Calculated properties

* intermetallic Ta$_2$PtAl$_3$ in R-3m, #166: r²SCAN+SOC near-Fermi-level density of states (DOS, window half-width ≈ 0.2 eV) 0.427 states/eV per atom
* intermetallic WRh$_3$ in P6$_3$/mmc, #194: LDA near-Fermi-level density of states (DOS, window half-width ≈ 0.2 eV) 0.753 states/eV per atom
* Ni$_2$GeSi in Pmc2$_1$, #26: HSE06 near-Fermi-level density of states (DOS, window half-width ≈ 0.2 eV) 0.210 states/eV per atom
* intermetallic WRu$_3$ in I4/mmm, #139: LDA near-Fermi-level density of states (DOS, window half-width ≈ 0.2 eV) 0.862 states/eV per atom, average band velocity magnitude at E$_F$ 4.905 10⁵ m/s
* intermetallic SrRhGa in P4/nmm, #129: LDA near-Fermi-level density of states (DOS, window half-width ≈ 0.2 eV) 0.303 states/eV per atom, G$_{VRH}$ 31.18 GPa, aggregate Young's modulus Y (VRH) 77.75 GPa, elastic stiffness c11 113.7 GPa, elastic stiffness c12 39.72 GPa, elastic stiffness c13 29.70 GPa
* intermetallic WRu$_2$Ir in Ama2, #40: r²SCAN+SOC near-Fermi-level density of states (DOS, window half-width ≈ 0.2 eV) 0.600 states/eV per atom
* MoS$_3$ (molybdenum trisulfide) in Imma, #74: GFN1-xTB (tight binding) near-Fermi-level density of states (DOS, window half-width ≈ 0.2 eV) 0.522 states/eV per atom
* scandium titanium nitride Sc$_2$TiN$_2$ in R-3m, #166, lattice fixed to that of Sc$_2$ZrN$_2$: LDA near-Fermi-level density of states (DOS, window half-width ≈ 0.2 eV) 0.526 states/eV per atom